Computed values

When the 193Ir Mössbauer spectrum of La2NiIr4As3 (P-4m2) is calculated with r2SCAN meta-GGA, the average Mössbauer isomer shift (IS) referenced to iridium metal is -0.37 mm/s.
When AgIn<sub>12</sub>Mg<sub>3</sub> (P4/mmm) is calculated with r2SCAN meta-GGA, the ω<sub>p</sub> is 8.06 eV, the rms Fermi velocity ⟨v_F²⟩^(1/2) is 12.9 ×10⁵ m/s, the λ × ρ<sub>0</sub> is 10.3 ×10⁻¹⁶ Ω m², the minimum plasma energy ħω_p is 7.71 eV, the largest principal value of ω<sub>p</sub> is 8.22 eV and the figure of merit ρλ along the optimal transport axis is 9.85 ×10⁻¹⁶ Ω m².